4-atom Nb cluster on the bare ZrN(100) surface, lowest heaped or upright form | r²SCAN+rVV10 (remark: the program warned about an electronic state) | minimum intra-cluster Nb-Nb bond length 2.17 angstrom | nearest-neighbour distance to surface N 2.09 angstrom | cluster charge by Bader (QTAIM) partitioning -0.07 e | Hirshfeld-partitioned net spin moment on the supported cluster 0.9 Bohr magnetons | binding energy of the cluster to the surface, relative to the free cluster in the same frozen geometry (positive if bound) 7.62 eV
zinc-blende BP [F-43m], Au on B's site | DFT-HSE06 | lowest stable charge state q -1 e
isolated GaN(110) slab of 16 cation planes built from the B1 (Fm-3m) phase, bare | r²SCAN on r²SCAN+rVV10 geometries (remark: not checked against measurements; the film's outer layers changed phase) | surface excess energy per unit area relative to the parent crystal, averaged over both sides 0.727 J m⁻² | E − E<sub>bulk</sub>(wurtzite, P63mc) 1000.8 meV per cation | absolute electrostatic potential energy difference between the vacuum regions on either side of the slab 0.00 eV
a (001) superlattice of perovskite BaTiO3 and BaSnO3, 1 and 1 cation planes in turn, stress-free, space group Amm2, pseudocubic axes a ≤ b, single domain at 0 K and fixed strain | r²SCAN+rVV10 with PBEsol's Born charges and ε∞ (remark: this method missed its lab check) | lowest principal static dielectric constant 19.6 | middle eigenvalue of the static dielectric tensor 25.8 | largest eigenvalue of the static dielectric tensor 25.8
α-cristobalite SiO<sub>2</sub>(101) surface with 4.9 single silanol groups per nm², band of the Mg-O stretch of OH2 bonded to Mg (one mode per cell) at the reacting site before the step Mg-O-H* + HfCl4 → Mg-O-HfCl3* + HCl (earlier: MgCp2 binds at O-H and loses Cp as CpH, then H2O replaces the grafted group's Cp with OH, releasing CpH), 1.6 nm² cell | DFT-PBEsol (remark: not checked against measurements; other bonds also changed, which the equation doesn't show; less sure, as it couples to atoms that were held) | infrared intensity per cell for polarization perpendicular to the surface 19 km/mol
clean Ru(0001) surface, surface Ru atom (bonded to 9 Ru, and to W of the adsorbate; level with the adsorbate-free surface's top heavy atom) beside the adsorbed product of the step W(CO)6 → W(CO)5* + CO*, coverage 0.99 per nm² | r²SCAN ΔSCF on r²SCAN+rVV10 geometries (remark: its lab check passed, but had no case like this; the product may have lower forms) | binding energy of the Ru 3d5/2 photoemission line (zero at the Fermi level, calibrated using one measured line) 279.66 eV | Ru 3d5/2 relative binding energy (substrate line set to zero) -0.33 eV | ΔBE_initial(Ru 3d5/2) vs. substrate peak -0.26 eV | screening component of the substrate-referenced ruthenium 3d5/2 binding-energy shift -0.07 eV
InGaZnO<sub>4</sub> [#10], hafnium–tungsten defect pair (HfIn–WIn), with its cations ordered, on the In site with 6 O neighbours at a mean 2.19 Å and the In site with 6 O neighbours at a mean 2.19 Å, net spin 1 μB at charge +3 and 2 μB at charge +2, in a metastable form at charge +3 | HISS (remark: the pair isn't bound at some charges; this method missed its lab check) | charge-state transition level (+3/+2) referenced to the VBM 2.70 eV | charge-state transition level (+3/+2) under the CBM 1.34 eV
a-GaZnO (Ga:Zn = 1:2), O atom (bonded to 1 Ga and 3 Zn at 1.84 to 2.09 Å) (the higher in coupling of 2 such), defect-free, quenched sample 5 | r²SCAN with semicore states (remark: such values missed their lab check; a learned potential made the glass) | C_Q(¹⁷O) -2.70 MHz
Si0.5Ge0.5(100)-(2×1), with one H on each dimer atom, etch step (*Ge)(*GeH)(*Si)Si(OH) + H2O(g) + H2O(g) → (*Ge)(*Si)Si(OH)2 + *GeH2 + H2O(g) (H2O breaking the Si-Ge dimer bond, with a second H2O as the proton's relay), at the Si that starts bonded to O at 1.66, Si at 2.36, Ge at 2.40 and Ge at 2.46 Å, whose 2.46 Å bond breaks, 1.22 nm² cell | HSE06-D3(BJ)//r²SCAN+rVV10 with a ωB97M-V cluster correction (remark: not checked against measurements; one random arrangement of the alloy) | energy of co-adsorption of both molecules prior to reaction (exothermic negative) -0.83 eV | ΔE<sub>rxn</sub> with reactants and products at infinite separation -1.10 eV | reaction energy ΔE<sub>r</sub> (free reactants to adsorbed products, desorption excluded) -1.30 eV | desorption energy E<sub>des</sub> of the volatile product 0.20 eV
diamond-cubic Ge [#227], fluorine interstitial (F<sub>i</sub>), at the measured lattice, charge -1, Td symmetry | RPBE (remark: the cell may be too small; may depend on the cell's size and k-points) | mean F–Ge distance (defect F to 4 Ge neighbours) 2.433 angstrom
elementary step CHCCHCCHO* + O* → CHCCHCCO* + OH* on Rh(100) | r²SCAN+rVV10//rev-vdW-DF2 (remark: the same calculation in rev-vdW-DF2 missed its lab check) | ΔE‡ from the separately adsorbed reactants 1.62 eV
single In atom adsorbed on clean TiC(100), unreacted with the surface | r²SCAN+rVV10 (remark: this method missed its lab check) | binding energy relative to the free atom (positive = bound) 2.30 eV
clean Ta(110) surface, surface Ta atom (bonded to 10 Ta, and to 2 Si of the adsorbate; 0.1 Å below the adsorbate-free surface's top heavy atom) beside reacted Si2Cl6 (split into ClSi (on Ta), 5 × Cl (on Ta) and Si (on Ta)), coverage 0.81 per nm² | RPBE ΔSCF on r²SCAN+rVV10 geometries (remark: its lab check passed, but had no case like this; other products may be lower) | binding energy of the Ta 4f7/2 photoemission line (zero at the Fermi level, calibrated using one measured line) 21.44 eV | Ta 4f7/2 relative binding energy (substrate line set to zero) -0.12 eV
cleavage of AlH<sub>2</sub>Br* into AlHBr* + H* on a D0₂₃ ZrAl<sub>3</sub>(110) slab terminated by Al | harmonic transition-state theory on r²SCAN+rVV10//rev-vdW-DF2 (remark: the same calculation in rev-vdW-DF2 missed its lab check on barriers) | log10 of the forward rate constant in s⁻¹ at 200 °C 9.4 | log10 of the forward rate constant in s⁻¹ at 300 °C 10.1 | log10 of the forward rate constant in s⁻¹ at 400 °C 10.6 | common logarithm of the rate constant of the back reaction in s⁻¹ per site, at 300 °C and unit coverages 11.6 | log10 γ at 300 °C, γ = reaction probability per gas-surface collision 0.0
wurtzite AlN [#186], tantalum substitutional on aluminum (TaAl), charge 0, spin 1, about C3v symmetry, nucleus: N with 3 Al at 1.87 to 1.88 Å and 1 Ta at 2.21 Å, 2.21 Å from the atom with the most spin | DFT-HSE06 | isotropic ¹⁴N hfcc -2.96 MHz | dipolar hyperfine coupling T of ¹⁴N (A∥ = A<sub>iso</sub> + 2T) -0.86 MHz | ¹⁴N quadrupole coupling constant e²qQ/h 0.47 MHz | asymmetry parameter of the electric-field-gradient (EFG) tensor 0.00 | N↑ − N↓ in the atom's Voronoi cell 0.082 electrons | N<sub>s</sub>↑ − N<sub>s</sub>↓ in the atom's PAW sphere -0.002 electrons
IrCl₃ + CH₄ → IrH(CH₃)Cl₃ (gas phase, oxidative addition) | ωB97M-V//ωB97X-D3(BJ) (remark: this method missed its lab check on transition metals' reaction enthalpies; a species has a lower, rearranged form; strong spin-orbit coupling is left out) | enthalpy change of the reaction at 298 K 13.9 kJ mol⁻¹ | reaction Gibbs energy Δ<sub>r</sub>G at 100 °C and 1 bar 68.3 kJ mol⁻¹ | reaction Gibbs energy Δ<sub>r</sub>G at 200 °C and 1 bar 82.6 kJ mol⁻¹ | reaction Gibbs energy Δ<sub>r</sub>G at 300 °C and 1 bar 96.5 kJ mol⁻¹ | reaction Gibbs energy Δ<sub>r</sub>G at 400 °C and 1 bar 110.1 kJ mol⁻¹